Computed values

When a neutral Ni vacancy (next to 4 Fe, 4 Ni and 4 Pt) in Fe3Pt2Ni3 [Pmmm] (32-atom cell) is calculated with r²SCAN, the mean outward relaxation of the nearest neighbours around the defect is -0.009 Å and the maximum atomic displacement in the host lattice is 0.049 Å. We ran r²SCAN on a neutral F vacancy in Mg2PbF6 [P-31m] (27-atom cell) and found that its net spin magnetization integrated over the cell is 1 Bohr magnetons and its highest spin magnetic moment among all atomic sites is 0.258 Bohr magnetons. When MgGaAlSe2S2 [C2] is calculated with PET-MAD-S 1.6 (machine-learned potential), the K_0 is 41 GPa. We ran GGA-PBEsol on a (001) slab of tantalum tungsten germanide (Ta₂WGe₆) [C222, no. 21] (thickness t = 20.1 Å) and found that its E_vac − E_F is 4.31 eV. We ran HSE on a (110)-oriented slab of cesium sodium titanium chloride (Cs₂NaTiCl₆) (thickness ~11 Å, F replacing the outermost Cl atoms) and found that its electron affinity is 3.30 eV. When a neutral magnesium-on-gold antisite in intermetallic Mg₂Au [Pnma, no. 62] (24-atom supercell, Au-rich conditions) is calculated with DFT-LDA (remark: doubtful: it includes the strain energy of another functional's geometry), the energy of formation is 2.52 eV. When the Cs₂CdAsH(010) surface [P2₁/m, no. 11] (thickness t = 4.5 Å) is calculated with HSE, the electron affinity is 1.31 eV. We ran r²SCAN on CaMgB8 [Pmn21] and found that its excess enthalpy over a mechanical mixture of Pnma MgB₄ and Pnma CaB₄ is 22.61 meV per atom. We ran r2SCAN+rVV10 on a palladium atom occupying a platinum lattice site (next to 10 Pt and 2 Sc) in intermetallic ScPt₇ [Fm3̄m, no. 225] (1 out of 28) and found that its density of states within about 0.4 eV of the Fermi energy is 0.888 states/eV per atom. When the (100) surface of BaCoO3 [Cmcm] (11.4 Å film) is calculated with HSEsol, the total magnetic moment per atom is 0.60 μB/atom. When Li₃WO₃F₃ [R3, no. 146] is calculated with GGA-PBEsol, the atomic volume is 10.3 Å^3/atom. We ran GGA-PBEsol on the (101) surface of ZnIn8 [I4/mmm] (8.2 Å film) (remark: doubtful) and found that its density of states within about 0.2 eV of the Fermi energy is 0.418 states/eV per atom. We ran r²SCAN on the neutral lead vacancy (site 2 of 2) in Pb₃CdSeTe₃ [Pmmm, no. 47] (supercell size: 32 atoms, reference: pure elements) (remark: doubtful) and found that its energy of formation is 2.19 eV. We ran HSE on hafnium iridium antimonide (Hf₆IrSb₂) [P31m, no. 157] and found that its density of states within about 0.4 eV of the Fermi energy is 0.438 states/eV per atom. When the intermetallic MnCo₂Ga₃(110) surface [P4/mmm, no. 123] (thickness t = 7.8 Å) is calculated with GGA-PBEsol, the E_vac − E_F is 4.80 eV. We ran HSE on a neutral tin-on-germanium antisite in Cd₄SnGeO₈ [F4̄3m, no. 216] (supercell of 56 atoms) and found that its theoretical widest DOS gap near the Fermi level E_F is 2.024 eV and its theoretical occupied-unoccupied gap is 2.024 eV. We ran GGA-PBEsol on a (001) slab of scandium zirconium germanide (ScZrGe) [P4/nmm, no. 129] (thickness t = 7.5 Å) and found that its density of states within about 0.2 eV of the Fermi energy is 0.668 states/eV per atom. When Ga2B3P5 [Imm2] is calculated with DD-r2SCANH, the theoretical widest DOS gap near the Fermi level E_F is 0.907 eV and the theoretical occupied-unoccupied gap is 0.907 eV. When the (110) surface of Co4Ga3Al [P4/mmm] (8.0 Å film) is calculated with HISS, the density of states within about 0.2 eV of the Fermi energy is 0.242 states/eV per atom. When a (001) slab of lanthanum yttrium selenide (La₄YSe₅) [I4/m, no. 87] (thickness t = 9.0 Å) is calculated with DFT-LDA (remark: doubtful: it includes the strain energy of another functional's geometry), the γ_surf is 0.65 J/m2. We ran HSE on a (101̄0)-oriented slab of intermetallic Zr₆VGa₂ (slab thickness of about 13 Å, indexed in the ordered cell, Ga atoms nearest the surface replaced with Sn) and found that its theoretical band-gap energy is 0.00 eV. When the neutral sulfur vacancy (site 1 of 7) in TaMo₃S₇Te [P3m1, no. 156] (supercell of 36 atoms) is calculated with optB88-vdW, the density of states within about 0.4 eV of the Fermi energy is 0.157 states/eV per atom. We ran optPBE-vdW on the intermetallic Ba₃Ga₂(110) surface [C2/c, no. 15] (thickness t = 18.4 Å) (remark: doubtful: it includes the strain energy of another functional's geometry) and found that its γ_surf is 0.44 J/m2. We ran revTPSS on ordered Sn₀.₅Ge₀.₅Te [Cmcm, no. 63] and found that its density of states within about 0.4 eV of the Fermi energy is 0.262 states/eV per atom.